Calculated properties

## IrNiAs (space group P4/nmm), neutral arsenic-on-iridium antisite defect, pure-element reservoirs, 24-atom supercell
GGA-PBE results
remark: doubtful: it includes the strain energy of another functional's geometry
E_form: 1.79 eV

## K2PtC2 (space group P-3m1), neutral interstitial oxygen atom, pure-element reservoirs, 30-atom supercell
SCAN results
remark: doubtful: it includes the strain energy of another functional's geometry
E_form: -0.56 eV

## dinickel boride (space group I4/mcm), neutral boron-on-nickel antisite defect, 24-atom supercell, B-rich conditions
GGA-PBE results
remark: doubtful: it includes the strain energy of another functional's geometry
E_form: 1.00 eV

## PtNi3Si4 (space group Pm), neutral vacant nickel site (site 3 of 3), pure-element reservoirs, 32-atom supercell
GGA-PBEsol results
remark: doubtful: it includes the strain energy of another functional's geometry
E_form: 1.94 eV

## LiGaSSe (space group P3m1), neutral Ga interstitial, 36-atom cell, from the pure elements
GGA-PBEsol results
remark: doubtful: it includes the strain energy of another functional's geometry
E_form: 1.21 eV

## Si3Ge3N8 (space group Pm), neutral vacant silicon site (site 2 of 3), pure-element reservoirs, 28-atom supercell
GGA-PBE results
E_form: 11.19 eV

## Sb2SSeTe, neutral vacant selenium site in a sheet, pure-element reservoirs, 35-atom supercell
GGA-PBEsol results
E_form: 1.83 eV

## Li4Sr (space group P6_3/mmc), neutral vacant lithium site (next to 12 Li), 30-atom supercell, Li-rich conditions
vdW-DF results
remark: doubtful: it includes the strain energy of another functional's geometry
E_form: 0.30 eV

## pyrite-type palladium diarsenide, neutral palladium-on-arsenic antisite defect, 24-atom supercell, Pd-rich conditions
GGA-PBE results
remark: doubtful: it includes the strain energy of another functional's geometry
E_form: 0.86 eV

## C49 zirconium disilicide, neutral interstitial boron atom, 30-atom supercell, Si-rich conditions
r²SCAN results
E_form: 2.61 eV

## PbSi5C6 (space group P3m1), neutral C vacancy (site 3 of 6), 36-atom cell, from the pure elements
r²SCAN results
remark: doubtful: it includes the strain energy of another functional's geometry
E_form: 3.15 eV

## YAu4Ag (space group F-43m), neutral Ag vacancy, 24-atom cell, from the pure elements
GGA-PBEsol results
E_form: 0.73 eV

## manganese molybdate (space group P2/c), neutral interstitial lithium atom, pure-element reservoirs, 24-atom supercell
GGA-PBE results
remark: not the ground state; doubtful: it includes the strain energy of another functional's geometry
E_form: -1.40 eV

## PtPd2Ni3Si3 (space group Amm2), neutral vacant palladium site, pure-element reservoirs, 36-atom supercell
r²SCAN results
remark: doubtful: it includes the strain energy of another functional's geometry
E_form: 1.59 eV

## In6PAs5 (space group Cm), neutral indium-on-arsenic antisite defect (site 4 of 5), pure-element reservoirs, 36-atom supercell
r²SCAN results
remark: doubtful
E_form: 2.48 eV

## spinel tricobalt tetroxide, neutral interstitial hydrogen atom, 28-atom supercell, O-rich conditions
AM05 results
remark: doubtful: it includes the strain energy of another functional's geometry
E_form: 1.16 eV